Computed values

ScHf2NbN4 [Cmmm]
functional: r2SCAN
bulk modulus: 277 GPa